Computed values

Task: estimate the transition-state theory on RPBE result for a single iridium adatom on a bare ZrN(100) surface (remark: the same calculation in r2SCAN+rVV10 missed its lab check on barriers; the program warned about an electronic state; the prefactor is assumed, and may be tenfold off).
Answer: per-path rate constant for hopping in the lowest-barrier direction at 25 °C 350 s⁻¹, per-path rate constant for hopping in the lowest-barrier direction at 100 °C 51000 s⁻¹, per-path rate constant for hopping in the lowest-barrier direction at 250 °C 1.6e+07 s⁻¹ and per-path rate constant for hopping in the lowest-barrier direction at 400 °C 4.1e+08 s⁻¹

Q: What does DD-PBE0 on HSE06 geometries give for a Sr-for-Al substitution (Sr_Al) in AlN (aluminum nitride) (charge +1, spin 1, about Cs symmetry, nucleus: N with 4 Al at 1.86 to 1.91 Å, 2.77 Å from the atom with the most spin, mean of 2 alike)?
A: The ¹⁴N Fermi contact hyperfine constant is 2.15 MHz, the ¹⁴N anisotropic hyperfine constant b (A∥ = a + 2b) is 1.66 MHz, the ¹⁴N quadrupole coupling constant e²qQ/h is -0.08 MHz and the spin density integrated over the atom's Voronoi cell is 0.058 electrons.

Q: What does DFT-r2SCAN give for Ta at the Σ17 (410)[001] symmetric tilt grain boundary in fcc Cu (one solute atom per 0.79 nm²) (remark: not checked against measurements)?
A: The E_seg^FS (substitutional site in bulk Cu → as-cleaved surface site, negative = bound) is 0.56 eV.

Q: What does HSE06 on r2SCAN+rVV10 geometries give for monoclinic (P21/c) Hf0.5Zr0.5O2 with Sr on 6.25% of the cation sites and Nb on 12.5% of the cation sites (stress-free, one quasi-random Hf13Zr13Nb4Sr2O64 cell) (remark: not checked against measurements)?
A: The energy relative to the polar orthorhombic Pca2_1 phase is -73.1 meV per formula unit.

Task: estimate the RPBE//rev-vdW-DF2 result for the reaction W(CH3)* → W* + CH3* on Si-terminated tetragonal WSi2(112) precovered with 4.8 CH per nm² (lateral cell area: 1.24 nm²) (remark: the layer rearranges into a higher form than its reference, and a lower one may exist; the surface itself rearranges; only an estimate, as no saddle converged).
Answer: activation barrier for the back reaction starting from separately adsorbed products 1.79 eV

Q: What does transition-state theory on rev-vdW-DF2//r2SCAN+rVV10 give for the reaction Et* + H* → C2H6 (ligand's removal by adsorbed hydrogen; following C2H6 → Et* + H*) on bare Pt(111) (1.07 nm² cell) (remark: not checked against measurements; its electronic state is in doubt)?
A: The base-10 logarithm of the barrier-crossing rate constant in s⁻¹ at 100 °C is 2.3, the base-10 logarithm of the barrier-crossing rate constant in s⁻¹ at 200 °C is 4.6, the base-10 logarithm of the barrier-crossing rate constant in s⁻¹ at 300 °C is 6.1 and the base-10 logarithm of the barrier-crossing rate constant in s⁻¹ at 400 °C is 7.2.

Q: What does r2SCAN + defect scattering theory give for a Ta vacancy adjacent to the O interstitial (V_Ta–O_i) in Ta2Si (ditantalum silicide) (No. 140) (remark: not checked against measurements; spin-orbit coupling would change it)?
A: The Δρ_0,avg/c in the dilute limit is 67.8 μΩ cm per at.%, the specific residual resistivity along the a axis (dilute limit) is 78.0 μΩ cm per at.% and the Δρ_0,c per at.% in the dilute limit is 47.4 μΩ cm per at.%.

Q: What does DD-r2SCAN give for Al on Si's site next to Si on N's site in β-Si3N4 (P63/m) (on the N site with 3 Si neighbours at a mean 1.74 Å, net spin 0 μB at charge 0 and 1 μB at charge -1, in a metastable form at charge 0) (remark: a lower electronic state was found; one charge is never the lowest (negative U); the pair isn't bound at some charges; such values missed their lab check)?
A: The reorganization energy in charge state 0, from the optimized geometry of charge state -1 is 1.25 eV, the HR factor, q = 0, starting at the q = -1 geometry is 25, the effective vibrational energy ħΩ of the charge 0 state along the 0/-1 configuration coordinate is 44 meV, the reorganization energy in charge state -1, from the optimized geometry of charge state 0 is 1.35 eV, the HR factor, q = -1, starting at the q = 0 geometry is 32 and the effective vibrational energy ħΩ of the charge -1 state along the 0/-1 configuration coordinate is 38 meV.

Q: What does optB86b-vdW on r2SCAN geometries give for a Ru-for-Mo substitution (Ru_Mo) in Mo3Si (trimolybdenum silicide) (No. 223) (remark: not checked against measurements)?
A: The solution energy of Ru relative to bulk Ru and bulk Mo is 0.55 eV.

Task: estimate the transition-state theory on r2SCAN+rVV10 result for a single iron adatom on a bare NiAl(110) surface (remark: this method missed its lab check on barriers).
Answer: per-path rate constant for hopping in the lowest-barrier direction at 25 °C 48000 s⁻¹, per-path rate constant for hopping in the lowest-barrier direction at 100 °C 1.8e+06 s⁻¹, per-path rate constant for hopping in the lowest-barrier direction at 250 °C 1.2e+08 s⁻¹ and per-path rate constant for hopping in the lowest-barrier direction at 400 °C 1.2e+09 s⁻¹

Q: What does DFT-HSE06 give for W on Hf's site next to a vacancy of O in monoclinic HfO2 (P21/c) (charge -2, spin 1, on the O site with 3 Hf at a mean 2.08 Å, about C1 symmetry, nucleus: O with 3 Hf at 2.05 to 2.12 Å, 3.31 Å from the atom with the most spin) (remark: the ground state is unsure)?
A: The ¹⁷O principal hyperfine coupling constant (smallest in magnitude) is -2.63 MHz, the ¹⁷O principal hyperfine coupling constant (middle by magnitude) is -2.76 MHz, the ¹⁷O principal hyperfine coupling constant (largest in magnitude) is -7.09 MHz and the core-polarization contribution to the ¹⁷O isotropic hyperfine coupling constant is 1.02 MHz.

Q: What does DFT-r2SCAN give for a Ti-for-Zr substitution adjacent to a F-for-O substitution (Ti_Zr–F_O) in monoclinic zirconia (lowest-energy configuration for each charge state) (remark: not checked against measurements)?
A: The lowest principal value of the force dipole tensor at defect charge q = +1, Fermi level at the top of the valence band (positive when it dilates the crystal) is -11.8 eV, the second-largest principal value of the elastic dipole tensor P_ij at q = +1 with the Fermi level at the valence band edge (positive sign for expansion) is -5.1 eV and the highest principal component of the elastic dipole tensor, P_max (charge state +1, Fermi level at the valence band maximum, positive for expansion of the host) is -4.2 eV.

Q: What does RPBE on r2SCAN geometries give for Sb diffusing by the vacancy mechanism in NbC (niobium carbide) (No. 225) (replacing carbon, with a carbon-site vacancy as its partner) (remark: not checked against measurements; the ideal crystal is unstable in this method)?
A: The vacancy–solute binding energy, positive for attraction is 0.00 eV.

Task: estimate the optB86b-vdW on r2SCAN geometries result for In interstitial migration in Ta4N5 (No. 87) (remark: not checked against measurements; a lower path may be missing).
Answer: migration energy along [001] 4.29 eV, upper bound on the barrier to 3D long-range migration, E_m 5.01 eV and solution energy at the highest saddle point, relative to bulk In 9.05 eV

Task: estimate the PBEsol on r2SCAN geometries result for an K atom dissolved interstitially in amorphous TeO2 (q = +1, E_F = E_g/2 above the VBM, average of the lowest-energy sites of all cells) (remark: not checked against measurements; a learned potential made the glass).
Answer: E_sol (ref. bulk K) -2.25 eV and formation energy with μ_K set to the energy of an isolated K atom -3.18 eV

Q: What does RPBE//rev-vdW-DF2 give for the reaction NiCp(NO)* → Ni(NO)* + (Cp)* on Ni-terminated δ-Ni2Si(100) (axes b < a < c) precovered with 5.7 CH3 per nm² (lateral cell area: 1.05 nm²) (remark: the layer rearranges into a higher form than its reference, and a lower one may exist; the reactant is unbound in this method, so this means little)?
A: The E_TS − E_IS, with the adsorbed reactant as initial state is 1.50 eV.